Calculated properties

LaGa$_2$ (space group P6/mmm, hexagonal), +1% uniaxial strain along [1-100] by SG4 -> density of states within about 0.2 eV of the Fermi level 0.549 states/eV per atom, mean Fermi velocity 4.607 10⁵ m/s, energy relative to the unstrained cell 0.959 meV/atom, uniaxial stress, positive in tension 1.498 GPa
MgTi$_2$O$_4$ (space group Cmcm, orthorhombic), -1.5% biaxial strain in the (001) plane by r²SCAN -> density of states within about 0.4 eV of the Fermi level 0.408 states/eV per atom, energy relative to the unstrained cell 6.151 meV/atom, mean in-plane stress, positive in tension -6.562 GPa
Pt$_4$HgCu$_5$ (space group P4/mmm, tetragonal) by OFR2 -> density of states within about 0.2 eV of the Fermi level 0.660 states/eV per atom
Zn2SnAs3 (space group Cc) by GGA-PBEsol -> volume 23.8 Å³/atom
Rh$_2$CuAl (space group P2/m, monoclinic) by MACE-MPA-0 (machine-learned potential) (remark: without LO-TO splitting) -> highest zone-center phonon 290 cm-1
RuCo$_2$Ni (space group Cm, monoclinic), +2.25% shear strain between [100] and [010] by GGA-PBEsol -> mean distance to the nearest neighbour 2.455 Å, shortest distance from Ru to its first shell of neighbours 2.486 Å, longest distance from Ru to its first shell of neighbours 2.561 Å
orthorhombic Ti$_3$Sn, -4.5% biaxial strain in the (001) plane by HSE -> volume 16.5 Å³/atom
Ti$_8$Co$_3$Ag (space group P4/mmm, tetragonal) by DFT-LDA (remark: doubtful) -> volume 14.0 Å³/atom
HfZrAl$_4$ (space group F$\bar{4}$3m, cubic) by vdW-DF2 -> formation energy -0.47 eV/atom
Ta$_4$Te$_7$S (space group Pm, monoclinic), +4.5% biaxial strain in the (001) plane by r2SCAN+D3(BJ) -> density of states within about 0.4 eV of the Fermi level 0.538 states/eV per atom, energy relative to the unstrained cell 43.49 meV/atom, mean in-plane stress, positive in tension 5.680 GPa
A15 V$_3$Ga by GGA-PBEsol -> volume 13.3 Å³/atom
LiZrPdTl (space group P$\bar{4}$3m, cubic) by HSE -> density of states within about 0.4 eV of the Fermi level 0.233 states/eV per atom
monoclinic AlNbO$_4$ by r2SCAN+rVV10 -> calculated band gap 3.98 eV
MnZn (space group P4/mmm, tetragonal) by RPA@PBEsol (remark: doubtful: it includes the strain energy of another functional's geometry) -> formation energy 0.00 eV/atom
Co$_2$AgCu (space group P4mm, tetragonal) by r²SCAN -> lowest optical phonon at the zone centre (negative if imaginary) 98.20 cm⁻¹
Ag$_5$Al$_3$ (space group C2/m, monoclinic) by HSE -> volume 16.8 Å³/atom